{"formula": "Ga2In2S3Se", "sg": "Cm, no. 8", "case": "ε_biax = +2% in the (100) plane", "xc": "rVV10", "atomic volume [A^3/atom]": 26.4}
{"formula": "As2CdP2Sr4Zn", "sg": "Pm, no. 6", "xc": "WC", "calculated Eg^dir [eV]": 0.268}
{"formula": "MgRh2Ta", "sg": "P4/mmm, no. 123", "xc": "HSE06", "remark": "doubtful: it relaxed to a cell whose proportions differ from the given one's by over 8%", "formation energy [eV/atom]": -0.74}
{"formula": "ordered Na0.5Rb0.5Au", "sg": "P4/mmm, no. 123", "xc": "PET-OMAD-S (machine-learned potential)", "atomic volume [A^3/atom]": 26.7}
{"formula": "GaN4Zn3", "sg": "P-43m, no. 215", "xc": "r2SCAN", "mass density [g/cc]": 5.764, "mean nearest-neighbour distance [angstrom]": 1.939, "lattice constant a [angstrom]": 4.526, "average bond length from Zn to its 4 closest atoms [angstrom]": 1.974, "average bond length from Ga to its 4 closest atoms [angstrom]": 1.918}
{"formula": "Ag2InPt", "sg": "I-4m2, no. 119", "xc": "r2SCAN", "basal-plane ρλ [10⁻¹⁶ Ω m²]": 9.681, "c-axis resistivity–mean free path product [10⁻¹⁶ Ω m²]": 8.276}
{"formula": "ordered Sr0.5Ca0.5O", "sg": "P-4m2, no. 115", "xc": "HSEsol", "calculated VBM–CBM gap [eV]": 3.80}
{"formula": "BaF5Y", "sg": "P4/mmm, no. 123", "case": "ε_biax = -1.5% in the (001) plane", "xc": "HISS", "calculated VBM–CBM gap [eV]": 9.67}
{"formula": "BaAu2SiTe3Se", "sg": "Cm", "case": "on the lattice of BaAg2SiTe3Se", "xc": "PBEsol", "density of states N(E) averaged over approximately EF ± 0.2 eV [states/eV per atom]": 0.051}
{"formula": "Mg8Sr3Er", "sg": "P-4m2", "xc": "PBEsol", "atomic volume [A^3/atom]": 29.3}
{"formula": "Al3PtSi2Y3", "sg": "P-62m, no. 189", "xc": "PBEsol", "formation energy [eV/atom]": -0.93}
{"formula": "Zn2Ga3ScO8", "sg": "R-3m", "xc": "r2SCAN", "atomic volume [A^3/atom]": 10.7}